Compound & System & Method & Remark & ⁹¹Zr nuclear quadrupole coupling constant (NQCC) [MHz] \\
\hline
baddeleyite (zirconia) & Co_Zr, charge +2, spin 5/2, about C1 symmetry, nucleus: Zr with 7 O at 2.02 to 2.28 Å, 3.93 Å from the atom with the most spin & r2SCAN on HSE06 geometries & not checked against measurements; a lower, rearranged state exists; the ground state is unsure & -43.6 \\